Computed values

[r²SCAN ΔSCF on r²SCAN+rVV10 geometries] dried a-SiO2 with strained, exposed Si atoms and 1.4 free OH groups per nm², C atom (in C8H11O2Si; bonded to H and 2 C; one of 5 alike) of reacted SiPh(OMe)3 (split into C8H11O2Si (on O) and CH3O (on Si)), at a coverage of 0.69/nm² (remark: not checked against measurements; one small patch, and a learned potential made the glass; the surface is metastable, as it has a lower form; other products may be lower): core-level C 1s binding-energy shift (relative to C bonded to H and 2 C in gaseous SiPh(OMe)3, 1.39 and 1.39 Å from its heavy neighbours) = -0.61 eV, initial-state part of the C 1s shift (relative to C bonded to H and 2 C in gaseous SiPh(OMe)3, 1.39 and 1.39 Å from its heavy neighbours) = -0.02 eV, final-state (screening) part of the C 1s shift (relative to C bonded to H and 2 C in gaseous SiPh(OMe)3, 1.39 and 1.39 Å from its heavy neighbours) = -0.59 eV